HSE06 on r2SCAN geometries run on InGaZnO4 in the amorphous state, O atom (bonded to 1 In, 1 Ga and 1 Zn; 3.90 Å from the defect) at interstitial H (charge +1; as a hydroxyl; nearest metals Ga at 2.4 Å, Ga at 2.6 Å, In at 2.7 Å, In at 2.8 Å and In at 2.8 Å) (remark: such values missed their lab check; a learned potential made the glass) finished: quadrupole coupling C_Q of ¹⁷O = -5.74 MHz